Simulation summary

formula & system & theory & harmonic ¹⁶O → ¹⁸O isotope shift for the defect O atom [cm⁻¹] & Δω$_{harm}$ (²⁸Si→³⁰Si, one Si at 1.60 Å from defect O) [cm⁻¹] \\
\hline
c-Si & $\mathrm{S_{Si}}$–$\mathrm{O_{i}}$ pair, charge +2, Cs symmetry, local vibrational mode: the highest of 2, an asymmetric Si-O-Si stretch & r2SCAN meta-GGA & -49.8 & -5.3 \\